DFT results

With PBEsol ΔSCF on r²SCAN+rVV10 geometries, we obtain for a surface N atom (bonded to 2 H and Si, and to In of the adsorbate; donating 2 H bonds to N; 0.1 Å above the adsorbate-free surface's top heavy atom) beside intact adsorbed InMe3 on β-Si3N4(10-10) termination carrying 4.5 NH2 + 4.5 NH per nm² (at a coverage of 0.76/nm²) (remark: its lab check passed, but had no case like this) a binding energy Eb of the nitrogen 1s level with respect to the vacuum level of the surface without adsorbates (calibrated to one measured line) of 402.43 eV and a XPS chemical shift of N 1s from the substrate component of 0.96 eV.